Calculated properties

* adsorbate-free monoclinic HfO₂(001) surface, ordered monolayer of the sulfonic acid C4H10O3S (R-SO3H → RSO3* + H*, R = butyl, H* on a surface anion): r²SCAN+rVV10 on rev-vdW-DF2 geometries (remark: this kind of calculation missed its lab check; at one density or more, includes a rearrangement of the surface) surface coverage giving the lowest energy per molecule, out of 2.53 and 3.79 2.53 molecules/nm²
* clean silver (111) surface, ordered monolayer of the thiol C6H6S (R-SH → RS* + ½ H2, R = phenyl): rev-vdW-DF2 (remark: this kind of calculation missed its lab check; without the metal adatoms that real thiolates bind) packing density with the lowest energy per molecule among 3.47, 3.97 and 4.63 3.47 molecules/nm²
* adsorbate-free monoclinic WO₃(001) surface, ordered monolayer of the thiol C10H5F17S (R-SH → RS* + H*, R = 1H,1H,2H,2H-perfluorodecyl, H* on a surface anion): rev-vdW-DF2 (remark: this kind of calculation missed its lab check; at one density or more, protons moved, so the layer isn't quite the equation's product) surface coverage giving the lowest energy per molecule, out of 1.84 and 3.69 1.84 molecules/nm²
* clean copper (100) surface, ordered monolayer of the phosphonic acid C6H7O3P (R-PO(OH)2 → RPO3* + H2, R = phenyl): r²SCAN+rVV10 on rev-vdW-DF2 geometries (remark: this kind of calculation missed its lab check) packing density with the lowest energy per molecule among 3.94, 4.51 and 5.26 3.94 molecules/nm²
* adsorbate-free monoclinic ZrO₂(1̄11) surface, ordered monolayer of the carboxylic acid C7H6O2 (R-COOH → RCOO* + H*, R = phenyl, H* on a surface anion): BEEF-vdW on rev-vdW-DF2 geometries (remark: this kind of calculation missed its lab check) surface coverage giving the lowest energy per molecule, out of 2.25 and 4.51 2.25 molecules/nm²
* clean Cu₂O(111) surface, ordered monolayer of the phosphonic acid C6H2F5O3P (R-PO(OH)2 → RPO3H* + H*, R = pentafluorophenyl, H* on a surface anion): r²SCAN+rVV10 on rev-vdW-DF2 geometries (remark: this kind of calculation missed its lab check; a non-stoichiometric surface may be more stable; at one density or more, includes a rearrangement of the surface; at one density or more, a proton has passed between the heads, so the equation gives their average form) surface coverage giving the lowest energy per molecule, out of 2.15 and 3.23 3.23 molecules/nm²
* bare (0001)-oriented α-Al₂O₃ substrate, ordered monolayer of the thiol C12H26S (R-SH → RS* + H*, R = dodecyl, H* on a surface anion): optB88-vdW on rev-vdW-DF2 geometries (remark: this kind of calculation missed its lab check) packing density with the lowest energy per molecule among 2.56, 3.41 and 5.11 3.41 molecules/nm²
* clean cobalt (0001) surface, ordered monolayer of the alcohol C4H10O (R-OH → RO* + ½ H2, R = butyl): r²SCAN+rVV10 on rev-vdW-DF2 geometries (remark: this kind of calculation missed its lab check) packing density with the lowest energy per molecule among 3.81, 4.76 and 5.44 3.81 molecules/nm²
* adsorbate-free anatase TiO₂(101), ordered monolayer of the thiol C12H10S (R-SH → RS* + H*, R = biphenyl-4-yl, H* on a surface anion): BEEF-vdW on rev-vdW-DF2 geometries (remark: this kind of calculation missed its lab check; at one density or more, protons moved, so the layer isn't quite the equation's product) packing density with the lowest energy per molecule among 2.58, 3.45 and 5.17 3.45 molecules/nm²
* α-quartz SiO₂(0001) slab with a geminal hydroxyl coverage of 9.7 OH/nm², ordered monolayer of the silanetriol C11H26O3Si (O-H* + R-Si(OH)3 → O-Si(OH)2R* + H2O, R = undecyl): rev-vdW-DF2 (remark: this kind of calculation missed its lab check; the silanes aren't cross-linked; at one density or more, includes a rearrangement of the surface) surface coverage giving the lowest energy per molecule, out of 3.25 and 4.87 4.87 molecules/nm²
* bare wurtzite ZnO(10-10), ordered monolayer of the thiol C12H26S (R-SH → RS* + H*, R = dodecyl, H* on a surface anion): optB88-vdW on rev-vdW-DF2 geometries (remark: this kind of calculation missed its lab check) packing density with the lowest energy per molecule among 2.98, 3.98 and 4.47 2.98 molecules/nm²
* clean tungsten (110) surface, ordered monolayer of the carboxylic acid C19H38O2 (R-COOH → RCOO* + ½ H2, R = octadecyl): rev-vdW-DF2 (remark: this kind of calculation missed its lab check; at one density or more, a carboxylate has bent over, and binds through its carbon too) packing density with the lowest energy per molecule among 3.54, 4.04 and 4.72 3.54 molecules/nm²
* bare TiN(100), ordered monolayer of the sulfonic acid C12H26O3S (R-SO3H → RSO3* + ½ H2, R = dodecyl): rev-vdW-DF2 (remark: this kind of calculation missed its lab check) packing density with the lowest energy per molecule among 3.2, 3.74 and 4.48 3.20 molecules/nm²
* clean molybdenum (110) surface, ordered monolayer of the phosphonic acid C12H11O3P (R-PO(OH)2 → RPO3H* + ½ H2, R = biphenyl-4-yl): rev-vdW-DF2 (remark: this kind of calculation missed its lab check) packing density with the lowest energy per molecule among 3.58, 4.09 and 4.77 4.77 molecules/nm²
* clean ruthenium (0001) surface, ordered monolayer of the carboxylic acid C13H26O2 (R-COOH → RCOO* + ½ H2, R = dodecyl): r²SCAN+rVV10 on rev-vdW-DF2 geometries (remark: this kind of calculation missed its lab check) packing density with the lowest energy per molecule among 3.97, 4.54 and 5.29 4.54 molecules/nm²